First-principles data

Compound & Case & Theory & Remark & Result \\
\hline
dehydrated a-SiO$_{2}$ (strained, exposed Si sites, 1.4 free OH nm⁻²) & C atom (bonded to H and 2 C; one of 5 alike) of intact adsorbed PhSH, surface coverage 0.69 nm⁻² & PBEsol ΔSCF on r2SCAN+rVV10 geometries & not checked against measurements; one small patch, and a learned potential made the glass; the surface is metastable, as it has a lower form & core-level C 1s binding-energy shift (relative to C bonded to H and 2 C in gaseous PhSH, 1.39 and 1.39 Å from its heavy neighbours) 0.38 eV \\
amorphous Al$_{2}$O$_{3}$ with a surface fluorine density of 7.2 nm⁻² & C atom (bonded to 2 H, C and Al; one of 2 alike) of intact adsorbed AlEt3, surface coverage 0.90 nm⁻² & PBEsol ΔSCF on r2SCAN+rVV10 geometries & not checked against measurements; one small patch, and a learned potential made the glass; the surface is metastable, as it has a lower form; partly dissociated, with a bond stretched by over 18%; a bond of the surface opens & XPS chemical shift of C 1s with respect to C bound to 2 H, C and Al in gaseous triethylaluminium 0.24 eV \\
(111) surface of iridium with 25% of its fcc hollows occupied by oxygen in a 2×2 superstructure & C atom (in C2H5; bonded to 2 H and C, and to Ir of the surface) of reacted GaEt3 (split into C2H5Ga (on Ir and O), C2H5 (on O) and C2H5 (on Ir)), surface coverage 0.98 nm⁻² & RPBE ΔSCF on r2SCAN+rVV10 geometries & not checked against measurements; other products may be lower & core-level C 1s binding-energy shift (relative to C bonded to 2 H, C and Ga in gaseous GaEt3, after adding the adsorbate-free surface's work function) -1.18 eV \\
adsorbate-free Mo(110) & C atom (in C6H14N; bonded to 3 H and C; one of 4 alike) of the adsorbed product of the step SiH3(NiPr2) → SiH3* + NiPr2*, surface coverage 0.89 nm⁻² & r2SCAN ΔSCF on r2SCAN+rVV10 geometries & not checked against measurements; the product may have lower forms & C 1s XPS chemical shift vs. C bonded to 3 H and C in SiH$_{3}$(NiPr$_{2}$) vapor with the adsorbate-free substrate's work function added -0.68 eV; C 1s core-level shift in the initial-state approximation (referenced to C bonded to 3 H and C in gas-phase SiH$_{3}$(NiPr$_{2}$), with the pre-adsorption work function added) 1.18 eV; final-state term of the C 1s CLS (ref. C bound to 3 H and C in SiH$_{3}$(NiPr$_{2}$) gas, adsorbate-free surface WF added) -1.86 eV \\
bare NiAl (110) substrate & C atom (bonded to 3 H and N; one of 8 alike) of intact adsorbed Sn(NMe2)4, surface coverage 1.08 nm⁻² & RPBE ΔSCF on r2SCAN+rVV10 geometries & not checked against measurements; partly dissociated, with a bond stretched by over 18% & C 1s core-level shift (CLS) from C bonded to 3 H and one N in the isolated Sn(NMe2)4 molecule, aligned to the vacuum level by adding the adsorbate-free slab's work function -1.11 eV \\
bare Rh(111) & C atom (in C2H5Ga; bonded to 3 H and C) of reacted GaEt3 (split into C2H5Ga (on Rh) and 2 × C2H5 (on Rh)), coverage 1.01 per nm² & RPBE ΔSCF on r2SCAN+rVV10 geometries & not checked against measurements; other products may be lower; the hole is probably overscreened in this small cell; a charge-transfer final state, so the main line may lie higher & shift in carbon 1s binding energy from that of C bonded to 3 H and C in triethylgallium (TEG) vapor, once the pre-adsorption surface work function is added -0.41 eV \\
OH/H-terminated Ge(100)-(2×1) (one of each per dimer, all OH on the same side of the dimer row) & C atom (in C3H9Si; bonded to 3 H and Si; one of 3 alike) of reacted SiMe3Cl (split into C3H9Si (on O) and Cl (with no bond to the surface)), surface coverage 0.78 nm⁻² & r2SCAN ΔSCF on r2SCAN+rVV10 geometries & not checked against measurements; other products may be lower & C 1s BE shift referenced to C attached to 3 H and one Si in chlorotrimethylsilane vapor -1.02 eV; initial-state part of the C 1s shift (relative to C bonded to 3 H and Si in gaseous SiMe3Cl) 0.11 eV; final-state (screening) part of the C 1s shift (relative to C bonded to 3 H and Si in gaseous SiMe3Cl) -1.13 eV \\
amorphous Si$_{3}$N$_{4}$ (NH$_{2}$: 4.3 nm⁻², NH: 4.3 nm⁻²) & C atom (bonded to 3 H and N; C-N 1.46 Å) of intact adsorbed Hf(NMe2)4, surface coverage 0.86 nm⁻² & PBEsol ΔSCF on r2SCAN+rVV10 geometries & not checked against measurements; one small patch, and a learned potential made the glass; the surface is metastable, as it has a lower form; a bond of the surface opens & C 1s core-electron binding energy shift (ΔCEBE) relative to C coordinated by 3 H and one N in the free TDMAH molecule -1.77 eV \\
Cl-terminated Si(100)-(2×1) (one Cl per dimer atom) & C atom (in C8H24N4Zr; bonded to 3 H and N; one of 8 alike) of reacted Zr(NMe2)4 (split into C6H18ClN3Zr (with Cl from the slab, with no bond to the surface) and C2H6N (on Si)), surface coverage 0.85 nm⁻² & r2SCAN ΔSCF on r2SCAN+rVV10 geometries & not checked against measurements; other products may be lower & C 1s CLS (reference: C coordinated to 3 H and 1 N in a free Zr(NMe2)4 molecule) 0.20 eV; ΔE$_{B}$(C 1s), initial-state part (vs. C bound to 3 H and N in gas-phase Zr(NMe2)4) 1.23 eV; final-state (screening) part of the C 1s shift (relative to C bonded to 3 H and N in gaseous Zr(NMe2)4) -1.03 eV \\
adsorbate-free Ru(0001) & C atom (in C2H6N; bonded to 3 H and N; one of 2 alike) of the adsorbed product of the step Ti(NMe2)4 → Ti(NMe2)3* + NMe2*, surface coverage 0.99 nm⁻² & r2SCAN ΔSCF on r2SCAN+rVV10 geometries & not checked against measurements; the product may have lower forms & C 1s core-electron binding energy shift (ΔCEBE) referenced to C attached to 3 H and one N in gaseous Ti(N(CH3)2)4 after addition of the work function of the surface without adsorbates -0.58 eV; initial-state part of the C 1s shift (relative to C bonded to 3 H and N in gaseous Ti(NMe2)4, after adding the adsorbate-free surface's work function) 1.85 eV; final-state (screening) part of the C 1s shift (relative to C bonded to 3 H and N in gaseous Ti(NMe2)4, after adding the adsorbate-free surface's work function) -2.43 eV \\
clean hexagonal La$_{2}$O$_{3}$(0001) & C atom (in C3H9Si; bonded to 3 H and Si; one of 2 alike) of the adsorbed product of the step SiMe3(NMe2) → SiMe3* + NMe2*, surface coverage 0.83 nm⁻² & PBEsol ΔSCF on r2SCAN+rVV10 geometries & not checked against measurements; the product may have lower forms; a little less sure, as it converged slowly & XPS chemical shift of C 1s with respect to C bonded to 3 H and one Si in gaseous (dimethylamino)trimethylsilane -0.86 eV \\
clean NiSi(010) slab (Miller indices referred to the Pnma cell with b shortest) & C atom (in C2H3O; bonded to O and C, and to Si and Ni of the surface) of reacted acetic acid (split into C2H3O (on Ni and Si) and OH (on Si)), surface coverage 0.89 nm⁻² & RPBE ΔSCF on r2SCAN+rVV10 geometries & not checked against measurements; the thin slab distorts; the surface is metastable, as it has a lower form; other products may be lower & C 1s XPS chemical shift vs. C bonded to 2 O and C in AcOH vapor with the adsorbate-free substrate's work function added -6.06 eV \\
SiO$_{2}$/4H-SiC stack with (0001) and (000-1) interfaces (model 4) & C atom (bonded to 3 Si at 1.78 to 1.79 Å; 2.1 Å from the defect's centre; 6.0 Å into the 4H-SiC from the interface at the C face (000-1) of 4H-SiC) at a Si vacancy (charge -3; spin moment 1 μB; 3.9 Å into the 4H-SiC from the interface at the C face (000-1) of 4H-SiC) in a stack & PBEsol ΔSCF on HSE06 geometries & atoms' shifts narrowly missed their lab check; one small model of the interface; the mean of any spin-split line & C 1s XPS chemical shift from the mean binding energy in the defect-free 4H-SiC interior -2.73 eV \\
clean (100) facet of the cubic polymorph of TaN (distorted structure) & C atom (in C5H7O; bonded to O and 2 C) of reacted acetylacetone (enol) (split into C5H7O (on Ta) and OH (on Ta)), surface coverage 0.65 nm⁻² & r2SCAN ΔSCF on r2SCAN+rVV10 geometries & not checked against measurements; the thin slab distorts; the surface is metastable, as it has a lower form; the slab is probably too thin, so it may be 0.4 eV off; other products may be lower & core-level C 1s binding-energy shift (relative to C bonded to O and 2 C in gaseous Hacac, 1.25, 1.43 and 1.50 Å from its heavy neighbours, after adding the adsorbate-free surface's work function) -4.47 eV; initial-state part of the C 1s shift (relative to C bonded to O and 2 C in gaseous Hacac, 1.25, 1.43 and 1.50 Å from its heavy neighbours, after adding the adsorbate-free surface's work function) -0.32 eV; final-state (screening) part of the C 1s shift (relative to C bonded to O and 2 C in gaseous Hacac, 1.25, 1.43 and 1.50 Å from its heavy neighbours, after adding the adsorbate-free surface's work function) -4.15 eV \\
adsorbate-free W(110) & C atom (bonded to H, N and C, and to 2 W of the surface) of intact adsorbed pyridine, surface coverage 0.88 nm⁻² & r2SCAN ΔSCF on r2SCAN+rVV10 geometries & not checked against measurements & core-level C 1s binding-energy shift (relative to C bonded to H, N and C in gaseous pyridine, after adding the adsorbate-free surface's work function) -1.20 eV; initial-state part of the C 1s shift (relative to C bonded to H, N and C in gaseous pyridine, after adding the adsorbate-free surface's work function) 1.92 eV; final-state (screening) part of the C 1s shift (relative to C bonded to H, N and C in gaseous pyridine, after adding the adsorbate-free surface's work function) -3.12 eV \\
pristine monoclinic HfO$_{2}$($\bar{1}$11) & C atom (bonded to 2 H, C and Ga; C-C 1.53 Å, C-Ga 2.00 Å) of intact adsorbed GaEt3, surface coverage 0.76 nm⁻² & r2SCAN ΔSCF on r2SCAN+rVV10 geometries & not checked against measurements & core-level C 1s binding-energy shift (relative to C bonded to 2 H, C and Ga in gaseous GaEt3) -0.78 eV; initial-state part of the C 1s shift (relative to C bonded to 2 H, C and Ga in gaseous GaEt3) 0.39 eV; final-state (screening) part of the C 1s shift (relative to C bonded to 2 H, C and Ga in gaseous GaEt3) -1.17 eV \\
bare Co(0001) & C atom (bonded to H and 2 C, and to Co of the surface; one of 3 alike) of intact adsorbed benzene, coverage 1.19 per nm² & RPBE ΔSCF on r2SCAN+rVV10 geometries & not checked against measurements & core-level C 1s binding-energy shift (relative to C bonded to H and 2 C in gaseous C6H6, after adding the adsorbate-free surface's work function) -1.19 eV \\
4H-SiC & yttrium-for-silicon substitution, 4H polytype, charge -1, on the Si site with 4 C at 1.88 to 1.89 Å, atom: C with 3 Si at 1.81 to 1.82 Å and 1 Y at 2.22 Å, 2.2 Å from the defect & HSE06 ΔSCF on r2SCAN geometries & such values missed their lab check & carbon 1s core-electron binding energy minus its value at the same site in the defect-free lattice -1.58 eV; C 1s core-level binding energy shift relative to the average over C sites in the perfect crystal -1.60 eV \\
pristine monoclinic ZrO$_{2}$($\bar{1}$11) & C atom (bonded to 3 H and Si; one of 3 alike) of intact adsorbed SiMe3Cl, surface coverage 0.75 nm⁻² & HSE06 ΔSCF on r2SCAN+rVV10 geometries & not checked against measurements; at best metastable, as a reacted form is lower & C 1s BE shift referenced to C attached to 3 H and one Si in chlorotrimethylsilane vapor 0.04 eV \\